| crystal | space group | case | method | remark | result |
|---|---|---|---|---|---|
| orthorhombic Hf0.5Zr0.5O2 film between (001)-oriented tungsten electrodes | - | Hf atom (bonded to 1 H at 2.04 Å and 6 O at 2.06 to 2.26 Å; bonded to the added H; 2.9 Å into the orthorhombic Hf0.5Zr0.5O2 from the electrode's outer plane that the polarization points towards) at interstitial H (1.4 Å outside the electrode's outer plane that the polarization points towards) in a stack | PBEsol ΔSCF on r2SCAN geometries | atoms' shifts narrowly missed their lab check; one small model of the interface; without the defect, a final state screened by an electron from the metal, up to 1 eV under the poorly screened one; a final state screened by an electron from the metal, up to 1 eV under the poorly screened one; the frozen core made Hf's shifts 21% too large in test molecules | EB(Hf 4f, with defect) − EB(Hf 4f, same atom without defect) 0.08 eV; initial-state contribution to the Hf 4f core-level shift relative to the same atom without the defect 0.08 eV; core-hole screening contribution to the Hf 4f shift with respect to the same atom in the absence of the defect 0.00 eV |
| baddeleyite (ZrO2) | - | vacancy-aluminum pair (v(O)–Al(Zr)), charge 0, spin 1/2, on the O site with 3 Zr at a mean 2.09 Å, about C1 symmetry, nucleus: Zr with 6 O at 2.04 to 2.26 Å, with the most spin | r2SCAN on HSE06 geometries | hardly checked against measurements for such a metal; the orbital term is left out, and may be large; the isotropic part lacks core polarization; in a test radical the isotropic part was over 25% off the all-electron value | anisotropic component (A∥ − A_iso)/2 of the ⁹¹Zr hyperfine tensor -14.3 MHz |
| gaseous WF6(thf) | - | name: hexafluoro(tetrahydrofuran)tungsten | ωB97X-D3(BJ) | - | zero-point energy EZP 3.702 eV |
| Ni2Al3 | #164 | vacancy-mediated osmium diffusion, substitutional on the Al site, paired with V_Al | optB86b-vdW on r2SCAN geometries | not checked against measurements; activation energies built on it missed their lab check | migration energy in the (001) plane 1.42 eV; upper bound on the migration barrier for three-dimensional diffusion 1.49 eV; highest saddle-point energy for solute jumps, relative to the most stable solute–vacancy pair 1.42 eV |
| a-InGaZnO (In:Ga:Zn = 5:1:6) | - | In atom (neighbours O at 2.13, 2.14, 2.16, 2.19, 2.31 and 2.35 Å; nearest metal Zn at 3.00 Å; 5.01 Å from the defect) at an O vacancy holding one H (charge 0; as H on metal; the missing O was bonded to 2 In and 2 Zn; nearest metals In at 1.7 Å, In at 2.1 Å, Zn at 2.5 Å, Zn at 2.7 Å and Zn at 2.9 Å) | LAK on r2SCAN geometries | a learned potential made the glass; it may ionize in a larger cell; this form is never the stable one in HSE06 | Ns↑ − Ns↓ in the atom's PAW sphere 0.001 electrons; p-projected spin density integrated over the atomic PAW sphere 0.001 electrons; d component of the site-projected spin magnetisation (PAW sphere) 0.000 electrons |
| the reaction Hf(CH3O)(MeCp)2(CH3)(NH2)* + H* → Hf(CH3O)(MeCp)2(NH2)* + CH4* on Hf/N-terminated HfN(100) | - | - | harmonic transition-state theory on rev-vdW-DF2 | this method missed its lab check on barriers; a lower path, on which other bonds change too, may exist; further bonds break past the saddle | 200 °C forward rate constant per site at unit coverages, log10(k/s⁻¹) -7.8; 300 °C forward rate constant per site at unit coverages, log10(k/s⁻¹) -4.1; 400 °C forward rate constant per site at unit coverages, log10(k/s⁻¹) -1.6; log10 of the reverse rate coefficient in s⁻¹ per surface site at 300 °C, for unit coverages of the reacting species -12.2 |
| model 2 of the a-SiO2/a-InGaZnO4 interface with a nearby O vacancy and added N | - | 1.3 Å into the a-InGaZnO4 from interface 2 | r2SCAN | one site in one model; a lower structure may be missing; the defect moves or rebonds away from this site; includes a wider rearrangement of the stack; not checked against measurements | N binding energy at fixed charge state q = +2 (free-atom reference, positive = bound) 2.49 eV |
| MoS2 | - | recoiling S atom, 2H form, one trajectory with 15.7 eV transferred to an atom bound to 3 molybdenum atoms, supercell of 150 atoms at 0 K on the r2SCAN+rVV10 lattice, initial momentum approx. 3° off [10-10] and 65° off the direction toward a bonded neighbour, its line passing 1.4 Å from the Mo site 3.7 Å further on | r2SCAN | not checked against measurements | stored defect energy after relaxation 6.01 eV |
| Ru(0001)-(2×2) with 0.25 ML of O in hcp sites | - | Ni atom (bonded to 4 C, and to 3 Ru of the surface) of intact adsorbed NiCp2, surface coverage 0.99 nm⁻² | r2SCAN+rVV10 | partly dissociated, with a bond stretched by over 18% | minimum Ni–C bond length 2.11 Å; maximum Ni–C bond length 2.32 Å; distance from Ni to the nearest surface Ru atom 2.44 Å; max. Ni-Ru bond length (adsorbate-substrate) 2.60 Å; height z (z = 0 at the top heavy atom of the adsorbate-free surface) 0.9 Å |
| SiO2 on 3C-SiC(001) | - | O atom (bonded to 2 Si at 1.61 Å with an angle of 139°; 5.4 Å into the amorphous SiO2 from the interface) in a stack | HSE06 ΔSCF | atoms' shifts narrowly missed their lab check; one small model of the interface | O 1s chemical shift from the average binding energy in the bulk-like region of the amorphous SiO2 -0.16 eV |
| amorphous Ga-Zn-O with Ga:Zn = 1:1 | - | O atom (bonded to 1 Ga and 2 Zn; 3.92 Å from the defect) at interstitial H (charge -1; as a hydroxyl; nearest metals Zn at 2.4 Å, Ga at 2.5 Å, Ga at 2.6 Å, Zn at 2.6 Å and Ga at 2.9 Å) | HSE06 on r2SCAN geometries | such values missed their lab check; a learned potential made the glass; metals trap two of the electrons | ¹⁷O C_Q 5.34 MHz |
| wurtzite AlN | P63mc | Mg on Al's site next to Sc on Al's site, charge 0, spin 1/2, about Cs symmetry, nucleus: Al with 4 N at 1.87 to 1.91 Å, 1.91 Å from the atom with the most spin, mean of 2 alike | HSE06 | - | ²⁷Al quadrupolar coupling constant 5.64 MHz; ηQ 0.43; spin density integrated over the atom's Voronoi cell -0.003 electrons; Ns↑ − Ns↓ in the atom's PAW sphere -0.003 electrons; p-projected spin magnetization within the atom's PAW sphere -0.004 electrons; Nd↑ − Nd↓ in the atom's PAW sphere 0.004 electrons |
| SnSSe(Se-Sn-S)/ZrSe2, halfway between AbC AbC and AbC BcA, SnSSe on top and its atoms listed from the bottom | - | stacking notation starts at the bottom, capitals mark anions, common in-plane lattice imposed on the layers | rev-vdW-DF2 | not checked against measurements; sensitive to the choice of valence shells | relative energy with respect to AbC AbC stacking 25.37 meV per unit cell; spacing of the atomic planes bounding the van der Waals gap 3.133 Å |
| HfSi2 | #63 | free-standing 0.73 nm thick (001) film, 4-atomic-layer-thick film | PBEsol on rescaled r2SCAN geometries | - | N(EF) 0.357 states/(eV atom) |
| diffusion of the interstitial H along the coincidence interface of tetragonal MoSi2(110) with Si-terminated 3C-SiC(111) | - | lattices matched 4:9 by surface cells, in-plane rotation 0.1°, SiC lattice strained to fit by -2% and -2.3% | r2SCAN | this method missed its lab check; an idealized interface | defect segregation energy, E_seg, from the MoSi2 bulk to the boundary (negative for attraction) -1.25 eV |
| single Co adatom on the Cu_0.75Bi_0.25 top layer of Cu(100) | - | - | PBEsol | the same calculation in r2SCAN+rVV10 missed its lab check on metal adatoms; the adatom is metastable, as it's lower once it enters or rearranges the surface; the added element's arrangement is assumed | adatom adsorption energy, E_ads = E(slab+atom) − E(slab) − E(atom) -3.259 eV |
| N on O's site in amorphous In-Ga-Zn oxide (In:Ga:Zn = 4:1:1) | - | mean over sites | DD-PBE0 | a learned potential made the glass; not checked against measurements, and a related check on crystals missed; a single hole may be bound too weakly | correlation energy U 0.08 eV |
| the reaction AlH2(Cp)* → AlH(Cp)* + H* on Al/Ru-terminated RuAl(110) | - | - | r2SCAN+rVV10//rev-vdW-DF2 | this method puts whole depositions too far uphill; an adsorbate's ring lies on the surface, and has nearly left its metal; the slab's lower magnetic state isn't used | ΔE of reaction with adsorbates at infinite separation 0.08 eV |
| wurtzite GaN with Be on 16.7% of the cation sites and Si on 16.7% of the cation sites | - | stress-free, one quasi-random Ga32Be8Si8N48 cell, lowest unconstrained path found for polarization reversal in 48 formula units | r2SCAN | not checked against measurements | polarization switching barrier 98.7 meV per formula unit |
| a single Al adatom at a close-packed step of Ni(100) | - | - | RPBE | - | nearest-neighbour distance to Ni at the foot of the step 2.41 Å; adatom Bader charge at the step's foot 1.19 e; size of the Hirshfeld local spin moment at the step foot 0.07 Bohr magnetons |
| short-circuited Ru(0001)/wurtzite Al0.67Sc0.33N(0001)/Ru(0001) capacitor | - | 8 cation planes thick, ordered alloy with zigzag chains of the rarer cation, hcp Ru strained to fit the film, abrupt single-domain model, polarized from bottom to top, with one N moved from the film's outermost layer into the electrode at the top interface, one per 83 Å², neutral cell, planes counted from the interface that the polarization points away from | r2SCAN+rVV10 | not checked against measurements | defect-induced Δ(E_band − EF) in cation plane 7 -0.27 eV; defect-induced Δ(E_band − EF) in cation plane 8 -0.27 eV |
| amorphous Al2O3 with 7.2 OH groups/nm² | - | C atom (bonded to H, 2 C and Hf; one of 10 alike) of intact adsorbed HfCp2Cl2, surface coverage 0.90 nm⁻² | r2SCAN ΔSCF on r2SCAN+rVV10 geometries | not checked against measurements; one small patch, and a learned potential made the glass; the surface is metastable, as it has a lower form | initial-state part of the C 1s shift (relative to C bonded to H, 2 C and Hf in gaseous HfCp2Cl2) -0.10 eV |
| adsorbate-free W (110) facet | - | C atom (in CH3N; bonded to 3 H and N) of the adsorbed product of the step NMe2* → NMe* + CH3* (earlier: NMe2 is adsorbed alone), surface coverage 0.88 nm⁻² | RPBE ΔSCF on r2SCAN+rVV10 geometries | its lab check passed, but had no case like this; the product may have lower forms | C 1s BE (vs. EF, one-point calibration to experiment) 285.24 eV |
| V_O defect in the interface region of a-La2O3 on a-HfO2 | - | z = 3.5 Å into a-La2O3 (z = 0 at interface 1), bonding neighbors: 4 La | HSE06 | one site in one model; a metastable level; the glass itself may hold the carrier; includes a wider rearrangement of the stack; not converged with the cell's size; this method missed its lab check; includes rebonding | vertical transition level relative to the a-La2O3 valence band maximum, q = -1 → 0 3.94 eV; reorganisation energy released in charge state 0 after vertical charge transition from -1 0.64 eV; configuration coordinate displacement ΔQ for the 0/-1 transition 4.2 amu^½ Å |